Calculated properties

Formula; Case; Method; Remark; Result
Ce-doped Zn2SnO4 (P4122), 25% Ce_Sn, 3.1×10²¹ cm⁻³; periodic dopants in the neutral charge state, lattice vectors of the r2SCAN-relaxed undoped host, spin-orbit effects omitted; TASK on r2SCAN geometries; not checked against measurements; "theoretical mean energy of the lowest impurity band in the gap (above the valence band edge) 2.50 eV; theoretical bottom of the lowest impurity band in the gap (above the valence band edge) 2.49 eV; theoretical top of the lowest impurity band in the gap (above the valence band edge) 2.51 eV; filling of the lowest impurity band in the gap 0.0 %; share on Ce of the lowest impurity band in the gap 99 %; share on Ce's neighbors of the lowest impurity band in the gap 0.0 %"
hexagonal SiC (4H, P6₃mc) with 3.0×10²¹ Pb atoms/cm³ occupying 6.25% of the C positions; ordered neutral h-site dopants, 4 Si neighbors, undoped-host lattice (r2SCAN), site sym. 3m, w/o SOC; HSE06 on r2SCAN geometries; "not checked against measurements; the structure may be peculiar to so small a cell; another form is close in energy, and other methods may prefer it; the doped cell is a semimetal"; "theoretical mean energy of the lowest impurity band in the gap (above the valence band edge) 0.12 eV; theoretical bottom of the lowest impurity band in the gap (above the valence band edge) -0.15 eV; theoretical top of the lowest impurity band in the gap (above the valence band edge) 0.40 eV; filling of the lowest impurity band in the gap 100 %; share on Pb of the lowest impurity band in the gap 15 %; share on Pb's neighbors of the lowest impurity band in the gap 27 %"